First-principles data

1. Sc₂In₃ in P4/m, tetragonal: SevenNet-0 (machine-learned potential) ΔE_f -0.43 eV atom⁻¹